Calculated properties

r2SCAN+rVV10 predicts that the reaction O-H* + GaEt3 → O-GaEt2* + C2H6 (first ligand exchange) on hexagonal wurtzite ZnO(0001) surface hydroxylated with 5.6 bridge-bonded OH per nm² (1.08 nm² cell) (remark: the polar slab has an unscreened field) has a new Ga-O bond length in the product of 1.89 Å.

r2SCAN+rVV10 predicts that the reaction O-H* + GaEt3 → O-GaEt2* + C2H6 (first ligand exchange) on hydroxylated β-Ga2O3(010), with 5.8 terminal OH and 5.8 bridging OH per nm² (1.37 nm² cell) has a new Ga-O bond length in the product of 1.92 Å.

r2SCAN+rVV10 gives the reaction O-H* + GaCl3 → O-GaCl2* + HCl on amorphous SiO2 surface bearing 4.1 OH groups per nm² (1.45 nm² cell) (remark: one patch of a glass that a learned potential made; the reference surface relaxed to a lower form; the slab has a lower form) a newly formed Ga-O bond length in the product of 1.82 Å.

r2SCAN+rVV10 predicts that the reaction O-H* + GaMe3 → O-GaMe2* + CH4 (first ligand exchange) on hydroxylated rutile SnO2 (110) surface with terminal and bridging OH densities of 4.7 and 4.7 nm⁻² respectively (1.29 nm² cell) (remark: sensitive to the slab's thickness) has a new Ga-O bond length in the product of 1.95 Å.